Simulation summary

When CuBiSb$_2$ (P$\bar{3}$) is calculated with r²SCAN+rVV10, the volume is 27.0 Å³ per atom.
When CuFeScIrO$_5$ (P3m1) is calculated with r²SCAN, the volume is 11.7 Å³ per atom.
When GaSnNO$_4$ (Pmn2$_1$) is calculated with r²SCAN+rVV10, the volume is 12.4 Å³ per atom.
When Gd2IrO5 (C2/m) is calculated with r²SCAN, the volume is 13.9 Å³ per atom.
We ran r²SCAN+rVV10 on PtSnO4(CO2) (P2/m) and found that its volume is 11.7 Å³ per atom.
We ran r²SCAN+U on NiVF$_4$ (P2/c) and found that its volume is 11.6 Å³ per atom.
When TiWN$_3$ (R32) is calculated with r²SCAN, the volume is 10.7 Å³ per atom.
We ran r²SCAN+rVV10 on AgAuS (P2$_1$/m) and found that its volume is 21.9 Å³ per atom.
When CoGaO$_3$ (R3c) (no spin) is calculated with r²SCAN+U, the volume is 9.1 Å³ per atom.
When RbInGeCl6 (F-43m) is calculated with r²SCAN, the volume is 26.9 Å³ per atom.
When CoPd2Be3 (P-3m1) is calculated with r²SCAN, the volume is 10.3 Å³ per atom.
We ran r²SCAN on RaRhCuH6 (P213) and found that its volume is 11.9 Å³ per atom.